[HSE12s] Al5Si in P-62m, (10-10) facet, 4.2 Å thin film: WF = 4.15 eV